Computed values

formula	space group	system	theory	remark	result
PdAg6	No. 148	-	LDA	-	near-Fermi-level density of states (DOS, window half-width ≈ 0.2 eV) 0.295 states/eV per atom; GH 42.52 GPa; E_VRH 116.5 GPa; elastic tensor component C11 225.9 GPa; elastic tensor component C12 121.5 GPa; elastic tensor component C13 101.0 GPa
C17H13F3O5S	P-1	at 2 GPa	HSE06+D3(BJ)	doubtful: the cell isn't fully relaxed; without LO-TO splitting	highest phonon wavenumber at q = 0 (without LO–TO splitting) 3295 cm⁻¹
Sn2V2S7Se	No. 156	at 1 GPa	LDA	-	net spin moment 0.2 μB per atom
Sb4AlP5	No. 119	-	GGA-PBEsol	-	average volume per atom 25 Å³/atom